Simulation summary

Formula  Space group  Method  r²SCAN adsorption energy E_ads of molecularly adsorbed CO2 [eV]
Na2PtCuSn2 (10-1)  P2_1/m  r2SCAN meta-GGA  -0.64